pristine Pd(111), ordered monolayer of the phosphonic acid C6H7O3P (R-PO(OH)2 → RPO3H* + ½ H2, R = phenyl), coverage 5.09 molecules nm⁻², 2 per surface cell | rev-vdW-DF2 (remark: this kind of calculation missed its lab check; r2SCAN+rVV10's magnetism here may be an artefact; such tilts were far too large; without spin, though the layer may be magnetic) | avg. tail tilt vs. surface normal: 8 deg
bare (100) surface of MgO, ordered monolayer of the amine C6H7N (R-NH2 → RNH2*, R = phenyl), coverage 3.79 molecules nm⁻², 2 per surface cell | rev-vdW-DF2 (remark: this kind of calculation missed its lab check; such tilts were far too large) | avg. tail tilt vs. surface normal: 40.5 deg
clean rutile GeO₂ (110) surface, ordered monolayer of the sulfonic acid C8H18O3S (R-SO3H → RSO3* + H*, R = octyl, H* on a surface anion), coverage 4.2 molecules nm⁻², 3 per surface cell | rev-vdW-DF2 (remark: this kind of calculation missed its lab check; sensitive to the slab's thickness; such tilts were far too large; not every molecule is bonded to the surface) | avg. tail tilt vs. surface normal: 39.3 deg
α-quartz SiO2(10-10) with 7.6 vicinal silanols per nm², ordered monolayer of the aminosilane C10H17NSi (O-H* + R-SiMe2(NMe2) → O-SiMe2R* + HNMe2, R = phenyl), coverage 2.55 molecules nm⁻², 2 per surface cell | rev-vdW-DF2 (remark: this kind of calculation missed its lab check; such tilts were far too large) | avg. tail tilt vs. surface normal: 45.5 deg